{"compound": "low-density a-InGaZnO4 (ρ = 5.24 g/cm³)", "system": "Ga atom (neighbours O at 1.81, 1.83 and 1.83 Å; H at 1.64 Å; nearest metal Zn at 2.68 Å; 1.64 Å from the defect) at an O vacancy holding one H (charge +1; as H on metal; the missing O was bonded to 2 Ga and 1 Zn; nearest metals Ga at 1.8 Å, Ga at 1.9 Å, Zn at 2.6 Å, Zn at 3.0 Å and Zn at 3.2 Å)", "method": "r2SCAN", "remark": "such values missed their lab check; a learned potential made the glass; the sign means little, as η is near 1", "quadrupole coupling C_Q of ⁷¹Ga [MHz]": -4.9, "field-gradient asymmetry η": 0.96}